Task: estimate the transition-state theory on optB88-vdW//r2SCAN+rVV10 (no better than guessing on published processes) result for the initial uptake of dimethylbis(methylcyclopentadienyl)hafnium with no inhibitor on pristine Cu(111) compared to a-Ta$_2$O$_5$ with a surface OH density of 4.7 per nm² (precursor at 10 Pa) (remark: r2SCAN+rVV10 missed its lab check on sticking probabilities; first steps on ideal surfaces, not a film's selectivity; one patch of a glass that a learned potential made; the limits are for a further step that takes 1 s or no time; the slab has a lower form; this approach missed its lab check on selectivity; uptake on Cu(111) may be too high; uptake on Ta2O5 may be too high).
Answer: lower limit of log10 of the uptake rate on Cu(111) over that on Ta2O5 (150 °C) -9.1, lower limit of log10 of the uptake rate on Cu(111) over that on Ta2O5 (250 °C) -8.2, lower limit of log10 of the uptake rate on Cu(111) over that on Ta2O5 (350 °C) -7.5, upper limit of log10 of the uptake rate on Cu(111) over that on Ta2O5 (150 °C) -5.6, upper limit of log10 of the uptake rate on Cu(111) over that on Ta2O5 (250 °C) -5.7 and upper limit of log10 of the uptake rate on Cu(111) over that on Ta2O5 (350 °C) -5.8